compound & symmetry & system & method & result & observed \\
\hline
Ag$_2$SnSSe$_2$ & Cm, #8 & Hg substituting for Ag (HgAg), 1/12 substitution & HSE06 & calculated largest eigenvalue gap in the neighborhood of the Fermi level 0.591 eV; calculated electronic gap between occupied and empty levels 0.000 eV & - \\
K$_2$Sn$_2$S$_5$ & C2/c, #15 & neutral S vacancy (VS) (site 3 of 3), simulation box of 36 atoms & optB86b-vdW & calculated largest eigenvalue gap in the neighborhood of the Fermi level 1.275 eV; calculated electronic gap between occupied and empty levels 1.275 eV & undoped K2Sn2S5 (monoclinic, C2/c): band gap = 2.36 eV \\
Ga2Al2PAs3 & Amm2 & Sn substituting for Al (next to 2 As and 2 P), 1 in 8 & HSE06 & calculated largest eigenvalue gap in the neighborhood of the Fermi level 1.626 eV; calculated electronic gap between occupied and empty levels 0.000 eV & - \\
gamma-InSe & R3m, #160 & Nb substituting for In (NbIn) (site 2 of 2), 1/14 substitution & HSE06+D3(BJ) & calculated largest eigenvalue gap in the neighborhood of the Fermi level 1.232 eV; calculated electronic gap between occupied and empty levels 1.232 eV; total magnetic moment per cell 2 μ_B; maximum site-projected spin moment 1.419 μ_B & undoped InSe (γ, R3m): band gap = 1.25 eV (single crystal, 298 K, PL peak energy, exfoliated multilayer flake about 20 nm thick, photoluminescence) \\
SrLaAgSe$_3$ & Cmcm, #63 & neutral Se vacancy (VSe) (5-fold site), simulation box of 36 atoms & r2SCAN0 & calculated largest eigenvalue gap in the neighborhood of the Fermi level 2.302 eV; calculated electronic gap between occupied and empty levels 2.302 eV & - \\
Ga3Al4As2Sb5 & P1 & Ge substituting for Al (site 3 of 4), 1 in 8 & HSE06 & calculated largest eigenvalue gap in the neighborhood of the Fermi level 0.860 eV; calculated electronic gap between occupied and empty levels 0.000 eV & - \\
MnTeMoO$_6$ & - & neutral Mo vacancy (VMo) in a sheet, simulation box of 36 atoms & PBEsol & calculated largest eigenvalue gap in the neighborhood of the Fermi level 0.348 eV; calculated electronic gap between occupied and empty levels 0.348 eV & - \\
CdZn$_3$Te$_4$ & R3m, #160 & In substituting for Cd (InCd), 1/4 substitution & HSE06 & calculated largest eigenvalue gap in the neighborhood of the Fermi level 1.367 eV; calculated electronic gap between occupied and empty levels 0.000 eV & - \\
CdZnS2 & Pm & Se substituting for S (site 4 of 8), 1 in 16 & HSE06 & calculated largest eigenvalue gap in the neighborhood of the Fermi level 2.358 eV; calculated electronic gap between occupied and empty levels 2.358 eV & - \\
AgCu2PS4 & Pmn21 & - & HSE06 & calculated largest eigenvalue gap in the neighborhood of the Fermi level 2.478 eV; calculated electronic gap between occupied and empty levels 2.478 eV & - \\
Mg$_3$Cd$_2$HgS$_6$ & Cm, #8 & neutral S vacancy (VS) (site 3 of 6), simulation box of 36 atoms & HSE06 & calculated largest eigenvalue gap in the neighborhood of the Fermi level 2.308 eV; calculated electronic gap between occupied and empty levels 2.308 eV & - \\
breyite (CaSiO$_3$) & - & Ta substituting for Ca (TaCa) (site 2 of 3), 1/6 substitution & SCAN0 & calculated largest eigenvalue gap in the neighborhood of the Fermi level 4.355 eV; calculated electronic gap between occupied and empty levels 2.374 eV; total magnetic moment per cell 3 μ_B; maximum site-projected spin moment 1.860 μ_B & - \\